Calculated properties

t-zirconium oxide by MS1 -> conduction-band effective mass 0.84 m0
K4AuCuAsP [Cm, #8], pressure: 3 GPa by HSE06 -> conduction-band effective mass 0.34 m0
As4Se2S3 [C2/c, #15], uniaxially strained by -3.6% along [100], zero transverse strain by r²SCAN+D3(BJ) -> conduction-band effective mass 0.54 m0
BaIn2O4 [R-3m, #166] by LDA -> conduction-band effective mass 0.35 m0